low quartz (O2Si), potassium interstitial, charge 0, spin 1/2, about C1 symmetry, nucleus: K with 7 O at 2.40 to 2.76 Å, part of the defect, 2.93 Å from the atom with the most spin by DD-PBE0 on HSE06 geometries (remark: this charge is never the stable one) -> quadrupole coupling eQVzz/h of ³⁹K -5.17 MHz, net spin on the atom (in its Voronoi cell) 0.002 electrons
β-Ga2O3, potassium incorporated on the gallium sublattice, charge +1, spin 3/2, on the Ga site with 4 O at a mean 1.84 Å, about C1 symmetry, nucleus: K with 6 O at 2.22 to 3.22 Å, part of the defect, 2.22 Å from the atom with the most spin by DD-PBE0 on HSE06 geometries (remark: a lower, rearranged state exists; the sign means little, as η is near 1) -> quadrupole coupling eQVzz/h of ³⁹K -4.48 MHz